Simulation summary

* (100)-oriented VMgO₂ surface (No. 141): DFT-r2SCAN surface energy 1.2 J/m²
* B₄C (tetraboron carbide) (No. 166), (101̄0) surface: DFT-r2SCAN (remark: perhaps lowered by a distortion) surface energy 0.1 J/m²
* (0001)-oriented WBeN₂ surface (No. 186): DFT-r2SCAN (remark: may be polar) surface energy 2.4 J/m²
* (131)-oriented YNdCa₂Li₂F₁₂ surface (No. 5): DFT-r2SCAN surface energy 0.5 J/m²
* (101̄2)-oriented Ga₆MnV₁₁N₆ surface (No. 157): DFT-r2SCAN surface energy 2.1 J/m²
* NbV2Ga (Fm-3m), (331) surface: DFT-r2SCAN surface energy 2.6 J/m²
* (221)-oriented Sn₅In₃Na₃ surface (No. 215): r2SCAN+rVV10 surface energy 0.6 J/m²
* (101)-oriented BiZnNa surface (No. 62): r2SCAN+rVV10 surface energy 0.5 J/m²
* (011)-oriented GaMn surface (No. 51): DFT-r2SCAN surface energy 1.2 J/m²
* (100)-oriented SnInV₆ surface (No. 200): DFT-r2SCAN surface energy 1.9 J/m²
* CoRhSi (Pnma), (013) surface: DFT-r2SCAN surface energy 2.1 J/m²
* (123̄2)-oriented Al₂Cr₃Ti surface (No. 164): DFT-r2SCAN surface energy 1.9 J/m²
* (101)-oriented Ti₃BO surface (No. 62): DFT-r2SCAN surface energy 2.5 J/m²
* (103)-oriented AgAs₃ surface (No. 122): r2SCAN+rVV10 (remark: perhaps lowered by a distortion) surface energy 0.5 J/m²
* (401)-oriented As₂Se₂S surface (No. 12): r2SCAN+rVV10 surface energy 0.2 J/m²
* Ag₂ZnI₄ (silver zinc iodide) (No. 82), (102) surface: DFT-r2SCAN surface energy 0.2 J/m²
* (111)-oriented ZnGe₂(NH₃)₂(CH₃)₂SeS₃ surface (No. 1): DFT-r2SCAN surface energy 0.2 J/m²
* (112)-oriented Mn₂CuNaSe₃ surface (No. 63): DFT-r2SCAN surface energy 0.4 J/m²
* (0001)-oriented rhombohedral caesium germanium iodide surface: DFT-r2SCAN surface energy 0.1 J/m²
* (112̄3)-oriented Ni₃Na₂Cl₈ surface (No. 166): r2SCAN+U surface energy 0.3 J/m²
* α-AlF3 (R-3c), (01-12) surface: DFT-r2SCAN (remark: may be polar) surface energy 2.7 J/m²
* (111)-oriented RbLiN₂O₆ surface (No. 4): DFT-r2SCAN (remark: may be polar) surface energy 0.2 J/m²
* (010)-oriented SiNBr surface (No. 29): r2SCAN+rVV10 surface energy 0.1 J/m²
* (201)-oriented ReMo₇Si₁₆ surface (No. 123): DFT-PBEsol surface energy 2.3 J/m²
* Mg2NbN3 (C2/m), (131) surface: DFT-r2SCAN surface energy 1.2 J/m²
* (101̄1)-oriented CdSrFr₂At₆ surface (No. 164): r2SCAN+rVV10 surface energy 0.2 J/m²
* (001)-oriented Ta₅Te surface (No. 123): DFT-r2SCAN surface energy 0.0 J/m²
* (101̄1)-oriented AgBaAs surface (No. 194): DFT-r2SCAN surface energy 0.7 J/m²
* (001)-oriented Sn₅Ru₁₀Ta₂TiLu₂ surface (No. 139): DFT-r2SCAN surface energy 2.1 J/m²
* (101̄0)-oriented Zn₆CuPd₃Co₂ surface (No. 164): DFT-PBEsol surface energy 1.7 J/m²
* Sc2CrCo3 (P63/mmc), (10-12) surface: r2SCAN+rVV10 surface energy 2.1 J/m²
* (311̄)-oriented Th₂C₂Sb surface (No. 15): DFT-r2SCAN surface energy 0.8 J/m²